Computed values

r2SCAN+rVV10 run on non-crystalline Ta2O5 with 4.7 surface OH per nm², reaction O-H* + Ta(NtBu)(NEt2)3 → O-Ta(NtBu)(NEt2)2* + HNEt2 (first ligand exchange), surface cell area 1.27 nm² (remark: one patch of a glass that a learned potential made) finished: ZPE contribution to the adsorption energy of the precursor state before reaction = 0.01 eV, zero-point vibrational contribution to the energy of reaction, from isolated reactants to isolated products = 0.06 eV
r2SCAN+rVV10 run on clean bixbyite Y2O3(111), ligand transfer O* + COF2 → O-COF* + F*, which hands F to a top Y atom (originally bonded to 5 O), surface unit cell of 1.94 nm² finished: zero-point energy contribution to the adsorption energy prior to reaction = 0.05 eV, change in zero-point energy from the separated reactants to the product = 0.05 eV
r2SCAN+rVV10 run on GaN(000-1)-(2×2)-Ga_ad, clean surface, reaction SiH2Cl2(g) → SiH2Cl* + Cl* (dissociative adsorption; SiH2Cl goes to the N rest atom and Cl to the Ga adatom) at an adatom and the nearest rest atom (bare Ga and bare N), surface cell area 1.05 nm² finished: ZPE contribution to the adsorption energy of the precursor state before reaction = 0.02 eV, zero-point correction to ΔE_rxn, from the separated reactants to the product = 0.05 eV
r2SCAN+rVV10 run on β-phase Si3N4 (0001) surface functionalized with NH2 at 6.0 groups/nm² and NH at 6.0 groups/nm², etch step (*N)SiF3 + COF2(g) → *N(COF) + SiF4(g) (COF2 breaking the last Si-N back bond; once the site has reacted with 2 HF; the site also has a dative bond), 1.50 nm² supercell (remark: the reference surface relaxed to a lower form) finished: zero-point contribution to the adsorption energy of the reactant = 0.03 eV